When the reaction Ga* + 3 F* + 3 C2H6(g) → Ga vacancy + Ga(C2H5)3(g) + 3 HF(g) at a top Ga atom (originally bonded to 5 F) on amorphous GaF3 (1.39 nm² cell) is calculated with HSE06-D3(BJ)//r²SCAN+rVV10 (remark: r2SCAN+rVV10 missed its lab check on which materials etch; one site of one small amorphous model), the overall ΔE per removed atom is 5.67 eV.
When one Ar atom captured by the Rh monovacancy in RhAl (rhodium aluminide) in #221 is calculated with r²SCAN (remark: not checked against measurements; the small cell strains the interstitial, raising its energy), the log10 of the vacancy concentration per host atom required to trap 50% of the Ar at 100 °C is -83.3, the log10 of the vacancy concentration per host atom required to trap 50% of the Ar at 400 °C is -46.0 and the log10 of the vacancy concentration per host atom required to trap 50% of the Ar at 800 °C is -28.8.
We ran LDA on polar orthorhombic (Pca21) ZrO2 with Ce on 12.5% of the cation sites ((111) film at -2% biaxial strain, one quasi-random Zr28Ce4O64 cell, uniform polarization reversal with oxygen crossing the cation planes, through Pbcm) (remark: not checked against measurements) and found that its polarisation switching barrier is 124.1 meV per formula unit, its relative energy of the reversed state (initial state = 0, dopants not redistributed) is 7.5 meV per formula unit and its switched charge density along c divided by two (Ps) is 71.4 μC/cm².
We ran r²SCAN (VASP) on As on B's site at the coherent twin boundary on (111) in BAs in F-43m (a rotation twin, charge 0) and found that its arsenic Bader net charge at the nearest site to the fault plane is 0.0 e, its minimum As–As separation at the site nearest the fault is 2.415 angstrom, its As off-site displacement (site nearest the fault plane) is 0.03 angstrom, its Bader charge of As far from the fault is 0.0 e, its shortest As–As neighbour distance d_min at a site remote from the fault is 2.419 angstrom and its off-site shift Δr(As) at a site remote from the fault is 0.01 angstrom.
When the Zn_{Al}–V_{O} center in α-aluminum(III) oxide (most stable geometry for each charge state) is calculated with HSE06 (remark: not checked against measurements), the relaxation volume (charge state +1, electron reservoir at the VBM) is 5.8 Å^3, the charge-state +1 relaxation volume, Fermi level pinned to the conduction band edge is 14.1 Å^3, the strain derivative of the defect formation energy, dE_f/dε, for biaxial tension in the (001) plane, q = +1, EF at the VBM is -78 meV/%, the minimum ∂E_form/∂ε over orientations, uniaxial tension along [100] with lateral relaxation, charge state +1, Fermi level at Ev is -56 meV/% and the strain coefficient of the formation energy (tension positive) for uniaxial loading along [100] with free lateral relaxation, most positive over orientations, charge +1, Fermi level at EV is 18 meV/%.
We ran RPBE on diffusion of the interstitial O along the (101)[010] symmetric tilt grain boundary in θ-CuAl2 (remark: not checked against measurements; a lower structure of the clean boundary exists) and found that its defect segregation energy, E_seg, from the CuAl₂ bulk to the boundary (negative for attraction) is -0.50 eV.
We ran r²SCAN on the recoil ejection of HfF4 from the surface of rearranged form of amorphous HfO2 with F, then modified (O replaced by 2 F: 2.5 per nm²) (kick along the outward normal to the group HfF4 as a whole with ligands that it shared with its neighbours, which has 1 Hf-F, 1 Hf-O and 3 F-Hf bonds to the surface and whose Hf lies 1.86 Å below the highest atom, 1.19 nm² cell at 0 K) (remark: a learned potential made the glass; on a coarse k-mesh that may miss the band edges) and found that its calculated band gap Eg of the slab prior to recoil is 4.51 eV.
When SiCH₃ on Si-terminated TaSi₂(10-12) with 11.8 preadsorbed Si atoms per nm² (periodic surface cell of 1.53 square nanometres) is calculated with RPBE//rev-vdW-DF2 (remark: the same calculation in rev-vdW-DF2 missed its lab check on clean surfaces; the surface itself rearranges), the formation energy referenced to gas-phase CH₄, SiH₄ and H₂ is 0.24 eV and the adsorption energy difference from the bare surface (positive if weaker) is 0.28 eV.
When the Si_{Hf}–W_{Hf} center in HfZrO₄ (hafnium zirconate) in #7 (polar orthorhombic phase, Hf and Zr in alternate (001) planes, charge -1, spin 3/2, about C1 symmetry, nucleus: W with 6 O at 2.06 to 2.18 Å, part of the defect and with the most spin) is calculated with HSE06 (remark: transition-metal guests' couplings missed their lab check; much of the isotropic part may be the PAW potential's error; the PAW potential made test molecules' isotropic parts too large; the orbital term is left out, and may be large; the isotropic part lacks core polarization; in a test radical the isotropic part was over 25% off the all-electron value), the ¹⁸³W A-tensor principal component with the smallest absolute value is -123 MHz, the ¹⁸³W hyperfine tensor principal value of intermediate magnitude is -128 MHz and the ¹⁸³W hyperfine coupling Azz (principal component with the largest absolute value) is -133 MHz.
When an unsaturated bond on a Si atom bonded to three N atoms, close to the interface of Si₃N₄ on the polar faces of Al₀.₂₅Ga₀.₇₅N (5.1 Å into the amorphous Si3N4 from interface 2, the N face, (000-1), of Al0.25Ga0.75N against Si3N4, total charge 0, reaction: Si• + NH3 → Si-NH2 + H) is calculated with r²SCAN + harmonic transition-state theory (remark: one path at one site in one model; the bonds that change differ from those named; only H's modes are counted, with one too many at the saddle; no tunnelling; not checked against measurements), the reverse-rate isotope ratio, H over D, at T = 125 °C is 0.8 and the reverse-rate isotope ratio, H over D, at T = 400 °C is 0.9.
When the saddle point for the gas-phase TaBr₃F₂ + HF → TaBr₂F₃ + HBr protonolysis reaction (on the singlet potential energy surface) is calculated with ωB97X-D3(BJ), the unsigned imaginary frequency νi is 698 cm-1 and the Hirshfeld charge of the first reactant fragment is 0.03 e.
When a Si atom (bonded to 2 H at 1.48 to 1.49 Å, 1 O at 1.64 Å and 1 Ge at 2.39 Å; bonded to the added H; 0.1 Å into the amorphous SiO2 from the Si0.75Ge0.25/SiO2 interface at the channel's lower face) at interstitial H (charge +1; 1.4 Å into the amorphous SiO2 from the Si0.75Ge0.25/SiO2 interface at the channel's lower face) in a stack of HfO2/SiO2 on Si0.75Ge0.25(001) strained to Si is calculated with HSE06 ΔSCF (remark: atoms' shifts narrowly missed their lab check; one small model of the interface; the alloy is an ordered stand-in; not converged with the cell's size; the frozen core made Si's shifts 12% too large in test molecules; includes this model's interface dipole), the ΔBE(Si 2p) vs. the interior average of defect-free Si₀.₇₅Ge₀.₂₅ is 1.51 eV.
We ran PBEsol on r²SCAN geometries on Au diffusion via vacancies in RhSi (rhodium monosilicide) in #62 (substitutional on the Rh site, paired with a Rh vacancy, b < a < c setting, chemical potentials limited by the elemental phases or spontaneous vacancy formation, competing compounds neglected) (remark: the same calculation in r2SCAN missed its lab check; an upper bound; diffusion in real samples may be far faster) and found that its activation energy for diffusion including vacancy formation in the rhodium-rich limit is 5.61 eV and its activation energy for diffusion including vacancy formation in the silicon-rich limit is 3.84 eV.
When gaseous GeS (name: germanium monosulfide) is calculated with G0W0@ωB97X-D3(BJ)//ωB97X-D3(BJ) (remark: not checked against measurements), the ionisation energy of occupied level 3, counted from the highest, degenerate levels grouped is 21.6 eV.
We ran PBEsol + spin-orbit coupling + Landauer transport on boron at a Σ13 (431)[-111] symmetrical tilt grain boundary in body-centered cubic tungsten (interstitial site, solute coverage 3.91 atoms/nm²) (remark: the same calculation in r2SCAN missed its lab check on pure metals' clean boundaries; the solute changed the boundary's structure; the functionals differ widely on the added resistance; may not be converged) and found that its excess specific resistance relative to the clean boundary is -0.070 fΩ m², its RA product is 1.47 fΩ m², its mean reflection coefficient for electrons is 53.1 % and its ballistic Landauer conductance per unit area is 0.3605 ×10¹⁵ S/m².
When a Ru_{Al} center in InAl₃P₄ in #215 (ordered alloy) is calculated with HSE06 (remark: less sure for a partly filled d or f shell; a charge may not be stable; the host's gap may be too narrow), the (1−/2−) thermodynamic transition level above the valence band edge is 2.25 eV and the (1−/2−) thermodynamic transition level below the conduction band edge is 0.15 eV.
We ran r²SCAN+rVV10 on polar orthorhombic (Pca21) HfO₂ with Al on 6.25% of the cation sites and H on 3.12% of the anion sites (fully relaxed, one Hf₃₀Al₂O₆₂H₂ SQS, uniform shift-across (SA) switching path through Pbcm, O passing through the cation planes) and found that its cell volume per cation at the saddle point is 31.79 Å^3 and its calculated band-gap energy (at the transition state) is 4.89 eV.
We ran r²SCAN+rVV10 on a freestanding (010)-oriented Hf₀.₅Zr₀.₅O₂ thin film 6 cation layers thick, cut from the ferroelectric orthorhombic Pca2_1 phase (polar axis c, Hf and Zr in alternate planes, 2×1 cell, bare, doped with 1 Ge for Hf per 53 Å² cell, dopants in the second cation layer) (remark: not checked against measurements) and found that its mean doping-induced bond-vector change in cation layer 1 from the dopant-side face is 0.22 angstrom, its mean doping-induced bond-vector change in cation layer 2 from the dopant-side face is 0.33 angstrom, its mean doping-induced bond-vector change in cation layer 3 from the dopant-side face is 0.14 angstrom, its mean doping-induced bond-vector change in cation layer 4 from the dopant-side face is 0.06 angstrom, its mean doping-induced bond-vector change in cation layer 5 from the dopant-side face is 0.02 angstrom and its mean doping-induced bond-vector change in cation layer 6 from the dopant-side face is 0.01 angstrom.
When a Ga atom (bonded to 4 O; to 5 O without the defect; 3.99 Å from the defect) at an O vacancy (charge +2; the missing O was bonded to 1 In and 2 Ga; nearest metals Ga at 1.9 Å, Ga at 2.3 Å, In at 2.5 Å, In at 3.0 Å and Ga at 3.2 Å) in amorphous InGaZnO_x (In/Ga/Zn molar ratio 2/3/1) is calculated with LAK on r²SCAN geometries (remark: such values missed their lab check; a learned potential made the glass), the ⁷¹Ga NMR quadrupolar coupling parameter C_Q is -21.3 MHz.
We ran r²SCAN on an O atom (bonded to 3 In; 2.59 Å from the defect) at an O vacancy holding two H (charge 0; as two H on metals; the missing O was bonded to 4 In; nearest metals In at 1.7 Å, In at 2.4 Å, In at 2.4 Å, In at 2.8 Å and Zn at 3.7 Å) in amorphous In-Zn oxide (In:Zn = 2:1) (remark: not checked against measurements; a learned potential made the glass; includes a lasting rearrangement of the glass; with the core hole its sign may differ) and found that its O 1s binding energy shift in the initial-state approximation, relative to the O mean in the pristine film is 0.10 eV and its ΔEB(O 1s, initial state) with respect to the same site in the defect-free cell is 0.38 eV.
We ran r²SCAN on HSE06 geometries on a Co_{Zr} center in monoclinic zirconium(IV) oxide (charge +2, spin 5/2, about C1 symmetry, nucleus: O with 1 Co at 2.18 Å and 2 Zr at 2.25 to 2.30 Å, 2.18 Å from the atom with the most spin) (remark: a lower, rearranged state exists; the ground state is unsure) and found that its nuclear quadrupole coupling constant of ¹⁷O is -12.9 MHz and its ∫(ρ↑ − ρ↓) dV over the atom's Voronoi cell is 0.938 electrons.
When a 6-atom molybdenum nucleus on the clean IrO₂(110) surface (most stable configuration found, no reaction with the surface) is calculated with r²SCAN+rVV10 (remark: this method missed its lab check; may include a change of the surface itself; a larger cell may hold a lower, longer shape; rests on an intact structure that is metastable against reacting with the surface; the thin slab distorts), the binding energy per atom relative to isolated adatoms (positive = bound) is 0.20 eV and the energy to remove one atom from the cluster as an isolated adatom is -0.03 eV.
We ran r²SCAN ΔSCF on r²SCAN+rVV10 geometries on an Al atom (in AlCl2; bonded to 2 Cl, and to 2 N and Ga of the surface) of reacted AlCl3 (split into AlCl2 (on Ga and N) and Cl (on Ga)) on clean GaN(10-10) (adsorbate coverage of 1.01 per nm²) (remark: not checked against measurements; other products may be lower) and found that its Al 2p3/2 chemical shift referenced to the aluminum atom bonded to 3 Cl in the free AlCl₃ molecule is -2.87 eV, its initial-state contribution to the aluminum 2p3/2 chemical shift from aluminum with 3 bonded chlorine neighbours in AlCl₃ vapour is -1.06 eV and its electronic relaxation part of the aluminum 2p3/2 XPS shift, referenced to Al attached to 3 Cl in AlCl₃ vapour is -1.81 eV.
We ran harmonic transition-state theory on RPBE//rev-vdW-DF2 on the elementary step SiH₃Cl* → SiH₂Cl* + H* on CoSi(100) (Co/Si termination, CH₂CHCH₂ precoverage 3.4 nm⁻²) (periodic surface cell of 1.17 square nanometres) (remark: the layer rearranges into a higher form than its reference, and a lower one may exist) and found that its log10 of the reverse rate constant in s⁻¹ at 300 °C, per site at unit coverages is 8.0 and its log10(reaction probability per collision from the gas) at 300 °C, site blocking by the layer ignored is -10.0.
We ran HSE06 on r²SCAN geometries on amorphous Si₄O₅N₂ with one added La atom (q = +3, EF = Eg/2 above the VBM, average of the lowest-energy sites of all cells) (remark: not checked against measurements; a learned potential made the glass) and found that its solution energy relative to a free La atom is -4.16 eV.
When the removal of one surface atom as YCl3(g) on surface obtained by adsorbing 9.3 HCl per nm² on the bare (111) face of bixbyite-structured Y₂O₃ (in-plane supercell area: 1.94 nm2) is calculated with r²SCAN+rVV10 (remark: not checked against measurements; a rebuilt layer, which a real surface needn't reach; an upper bound), the energy required for removal at the least strongly held site found, any ligands being taken from the surface is 3.12 eV.
When the aqueous cleavage of the Sn-O bond of Sn(OH)3-OSn(OH)3 (a cluster model of SnO2) by HF (6 further explicit waters, etchant at 1 mol/L, a path on which the metal first binds the new group) is calculated with r²SCAN-D4/SMD//B3LYP-D4 (remark: this method missed its lab check; the change with temperature is unreliable; the vibrations don't confirm a saddle; the metal has fewer neighbors than in many solids, so may react far more easily than its film; the metal may hold too few waters; ωB97M-V's barriers on metals are below measured ones; forms with a further bridge, which can be much lower, were left out), the log10 of the reaction rate per bond in 1/s from the Eyring equation at 80 °C with 1 M etchant is 4.6.
When an O atom (bonded to 1 Ga and 3 Zn; 3.37 Å from the defect) at interstitial H (charge +1; as a hydroxyl; nearest metals Ga at 2.2 Å, Ga at 2.4 Å, Zn at 2.5 Å, Zn at 2.7 Å and Zn at 2.9 Å) in amorphous Ga-Zn oxide (Ga:Zn = 1:2) is calculated with r²SCAN (remark: not checked against measurements; a learned potential made the glass; without the cell's charged background, about 0.2 eV higher per unit of positive charge; with the core hole its sign may differ), the O 1s binding energy shift in the initial-state approximation, relative to the O mean in the pristine film is 0.36 eV and the ΔEB(O 1s, initial state) with respect to the same site in the defect-free cell is 0.09 eV.
We ran LDA on layered hexagonal (held flat) Al0.67Sc0.33N with C on 2.08% of the anion sites and O on 2.08% of the anion sites (0 GPa, Al₃₂Sc₁₆CN₄₆O quasirandom supercell, single configuration) (remark: the same calculation in HSE06 missed its lab check) and found that its calculated band-gap energy (counting any defect levels) is 1.00 eV.
We ran transition-state theory on RPBE//r²SCAN+rVV10 on the reaction GaH(g) + H* → GaH2* (insertion in a surface bond) at a surface N atom on InN(000-1) with adsorbed H (three out of four top-layer atoms carry H, 1.30 nm² simulation cell) (remark: not checked against measurements) and found that its log10(rate/s⁻¹) per free site from the gas at 1 Torr, 550 °C is 1.5, its log10(rate/s⁻¹) per free site from the gas at 1 Torr, 700 °C is 1.8, its lg(k/s⁻¹), adsorbed state → TS, at 400 °C is 4.9, its lg(k/s⁻¹), adsorbed state → TS, at 550 °C is 6.4 and its lg(k/s⁻¹), adsorbed state → TS, at 700 °C is 7.4.
We ran HSE06 on r²SCAN geometries on an In atom (bonded to 5 O; 3.13 Å from the defect) at an O vacancy holding one H (charge -1; as H on metal; the missing O was bonded to 1 In and 3 Zn; nearest metals Zn at 1.9 Å, Zn at 2.0 Å, Zn at 2.1 Å, In at 2.2 Å and Zn at 3.1 Å) in amorphous In-Zn mixed oxide with a molar In-to-Zn ratio of 1:3 (remark: such values missed their lab check, which had only other elements; a learned potential made the glass; it may ionize in a larger cell; metals trap two of the electrons, and in HSE06 such forms are almost never as stable as charge +1) and found that its ¹¹⁵In quadrupolar coupling constant C_Q is 261 MHz.
We ran PBEsol ΔSCF on r²SCAN+rVV10 geometries on a C atom (bonded to 3 H and C; one of 2 alike) of intact adsorbed iPrOH on hydroxylated (0001) surface of hexagonal La₂O₃ with 10.0 OH groups per nm² (adsorbate coverage of 0.83 per nm²) (remark: not checked against measurements; one of several forms of this termination; the surface is metastable, as it has a lower form; a little less sure, as it converged slowly) and found that its C 1s core-level shift (CLS) relative to C bonded to 3 H and C in gas-phase iPrOH, averaged over 2 such atoms is -1.59 eV.